Simulation summary

* w-aluminum nitride, Pt-on-Al substitution (Pt<sub>Al</sub>), total magnetic moment 2 μB for q = +1 and 3 μB for q = 0: r2SCAN meta-GGA (remark: such energies were too low in their lab check) vertical luminescence energy for conduction-band electron capture, initial defect charge +1 2.94 eV, vertical optical transition energy for electron ionization at q = 0 4.38 eV, E<sub>em</sub>^vert (h⁺ capture, initial q = 0) 0.52 eV, Franck-Condon photoionization energy for hole release from charge +1 1.97 eV
* bare (111) slab of bixbyite-phase Y<sub>2</sub>O<sub>3</sub>, F atom (in F5Mo; bonded to Mo; F-Mo 1.86 Å) of reacted MoF6 (split into F5Mo (on O and Y) and F (on Y)), coverage = 0.52/nm2: PBEsol ΔSCF on r2SCAN+rVV10 geometries (remark: not checked against measurements; other products may be lower; less sure, as electrons probably drifted into a level that the hole pulls down) F 1s XPS chemical shift referenced to the F atom bonded to Mo in the free MoF<sub>6</sub> molecule -3.50 eV
* bare CoSi2(111), ending in a Si-Co-Si trilayer, ordered monolayer of the thiol C8H18S (R-SH → RS* + ½ H2, R = octyl): optB88-vdW on rev-vdW-DF2 geometries (remark: not checked against measurements; a small difference, which magnifies errors) energy change per molecule added on taking the packing density from 3.28 to 4.10 per nm² (negative if energy is released) -1.5 eV, energy change per molecule added on taking the packing density from 4.10 to 5.47 per nm² (negative if energy is released) 0.7 eV
* indium zinc oxide (amorphous, 1 In per 5 Zn), O atom (neighbours Zn at 1.91 Å (which has 4 O), Zn at 1.96 Å (4 O), Zn at 2.02 Å (4 O), Zn at 2.02 Å (3 O); 2.6 Å from the defect) at an O vacancy holding one H (charge -1; as H on metal; the missing O was bonded to 4 Zn; nearest metals Zn at 1.7 Å, Zn at 1.8 Å, Zn at 1.9 Å, Zn at 2.1 Å and Zn at 3.2 Å): r2SCAN meta-GGA (remark: not checked against measurements; a learned potential made the glass; it may ionize in a larger cell; metals trap two of the electrons, and in HSE06 such forms are almost never as stable as charge +1; without the cell's charged background, about 0.2 eV higher per unit of positive charge; with the core hole its sign may differ) initial-state oxygen 1s core-electron binding energy minus its mean value in the film without defects -0.13 eV, initial-state O 1s core-level binding energy shift relative to the same atom in the defect-free structure -0.29 eV
* a-InGaZnO (In:Ga:Zn = 1:2:1), O atom (bonded to 1 In, 1 Ga and 1 Zn; 3.05 Å from the defect) at interstitial H (charge -1; as a hydroxyl; nearest metals Ga at 2.2 Å, Zn at 2.4 Å, Zn at 2.5 Å, Ga at 2.5 Å and Zn at 2.6 Å): r2SCAN meta-GGA (remark: such values missed their lab check; a learned potential made the glass; metals trap two of the electrons, and in HSE06 such forms are almost never as stable as charge +1; includes a lasting rearrangement of the glass) ¹⁷O QCC (C_Q) 5.54 MHz, EFG tensor asymmetry 0.28
* [WO(C<sub>6</sub>H<sub>6</sub>O<sub>7</sub>)(OH)(H<sub>2</sub>O)] in water, distorted octahedral, doublet, ligand bound by 1 alcohol OH and 2 carboxyl O, protonated at carboxyl O and coordinated alcohol O; ligand, in any protonation state: citrate: ωB97M-V/SMD//B3LYP-D4 with no outer waters IAO charge on W 1.92 e, total IAO partial charge on citrate -1.10 e, IAO charge on the hydroxide ligand -0.44 e, intrinsic atomic orbital (IAO) partial charge of the oxo ligand -0.64 e, intrinsic atomic orbital (IAO) charge of the aqua ligand 0.26 e, most positive H atomic charge (IAO) 0.459 e
* CdTe (space group F-43m), in shear on (110) along [001], other stresses relaxed: DFT (PBEsol) (remark: the same calculation in r2SCAN missed its lab check) ideal shear strength (ISS) taken as the first peak in true stress 4.73 GPa
* gaseous Fe(C6H12NS2)3 (C6H12NS2 has SMILES CCN(C(=S)[S-])C(C)C), from the solid, SG P21/c, 4 formula units in the primitive cell: r2SCAN on an unrelaxed geometry taken from a crystal E[S = 3/2] − E[S = 1/2] 54 kJ/mol, E[S = 5/2] − E[S = 1/2] 61 kJ/mol
* solid Pr(C5H4SiMe3)3 (C5H4SiMe3 has SMILES C[Si](C)(C)c1cc[cH-]c1), molecular lattice, primitive orthorhombic, sp. gr. Pbca, Z = 8: r2SCAN+rVV10//rev-vdW-DF2 (remark: the same calculation in rev-vdW-DF2 missed its lab check on differences between like compounds) sublimation energy excluding zero-point and thermal contributions 148.5 kJ/mol, sublimation enthalpy at 298 K, estimated as the static lattice energy magnitude minus 2RT 143.6 kJ/mol
* N<sub>2</sub>H<sub>4</sub>* → 2 NH<sub>2</sub>* on acac-precovered Ru(10-15) (1.8 acac/nm²), 1.69 nm² cell, acac: acetylacetonate: RPBE//rev-vdW-DF2 (remark: any barrier to entering the layer is left out) apparent activation barrier, referenced to the gas-phase reactant -0.87 eV
* thermal ALD of Co on Co(0001) from Co(iPr-amd)2, then HCOOH, doses: 10 Pa for 2 s then 100 Pa for 10 s, with 5 s purges, iPr-amd: N,N'-diisopropylacetamidinate: a mean-field microkinetic model on r2SCAN+rVV10//rev-vdW-DF2 (worse than guessing on published processes) (remark: this model missed its lab check; the precursor already loosens a ligand as it lands; the model has no sink for the precursor's carbon, so any that stays limits growth; the precursor may be bound too weakly, as this method favours another spin; saturation is unsure, as dense layers rebuild the surface; self-limited growth, with solid C favoured) net Co growth per cycle at 300 °C 1.2 atoms/nm², net Co growth per cycle at 400 °C 0.73 atoms/nm²
* clean rutile SnO<sub>2</sub> (110) surface, ordered monolayer of the amine C8H19N (R-NH2 → RNH2*, R = octyl), surface density 2.33 molecules per nm², 1 in each cell: rev-vdW-DF2 (remark: this kind of calculation missed its lab check; sensitive to the slab's thickness; such changes were mostly too negative) work function change upon coating (vacuum level shift, no band bending) -2.20 eV
* α-cristobalite SiO<sub>2</sub>(101) at a hydroxyl coverage of 4.9 nm⁻² (one OH per silanol Si), reaction O-Al(iBu)2* + NH3 → O-Al(iBu)(NH2)* + isobutane (co-reactant's ligand exchange; following O-H* + Al(iBu)3 → O-Al(iBu)2* + isobutane; the grafted Al is bonded to one O and one OH of the surface), lateral cell size 1.63 nm²: r2SCAN+rVV10 vacuum-aligned highest occupied eigenvalue of the initial slab -5.92 eV, slab LUMO energy relative to vacuum before the reaction step -1.65 eV, Δμ<sub>z</sub> per cell at the TS relative to the surface before reaction (z along the outward normal) 0.69 e Å
* indium gallium oxide (amorphous, 1 In per 2 Ga), O atom (bonded to 1 In and 3 Ga; 3.13 Å from the defect) at an O vacancy holding one H (charge +1; as H on metal; the missing O was bonded to 3 Ga; nearest metals Ga at 1.9 Å, Ga at 2.3 Å, Ga at 2.7 Å, Ga at 2.9 Å and Ga at 2.9 Å): r2SCAN meta-GGA (remark: not checked against measurements; a learned potential made the glass; without the cell's charged background, about 0.2 eV higher per unit of positive charge; with the core hole its sign may differ) initial-state oxygen 1s core-electron binding energy minus its mean value in the film without defects 0.54 eV, initial-state O 1s core-level binding energy shift relative to the same atom in the defect-free structure -0.19 eV
* an O vacancy with added H near the interface of SiO2 on GaN(1-100), 0.7 Å into the amorphous SiO2 from interface 1: r2SCAN meta-GGA (remark: one site in one model; not checked against measurements) binding energy of H relative to a free H atom (positive if bound), charge state +1 before and after binding 3.57 eV, binding energy relative to an isolated H atom (positive if bound) with the Fermi level at the valence band maximum of GaN 3.57 eV, H binding energy E<sub>b</sub> (free-atom reference, positive if bound, E<sub>F</sub> at GaN midgap) 3.05 eV, binding energy with respect to free atomic hydrogen for a Fermi level at the GaN conduction-band edge (positive means favourable) 1.87 eV
* clean Rh(111) single-crystal surface, ordered monolayer of the phosphonic acid C7H9O3P (R-PO(OH)2 → RPO3H* + ½ H2, R = benzyl), surface density 3.22 molecules per nm², 1 in each cell: optB88-vdW on rev-vdW-DF2 geometries (remark: this kind of calculation missed its lab check; such changes were mostly too negative; noisy by about 0.05 eV) work function change upon coating -1.08 eV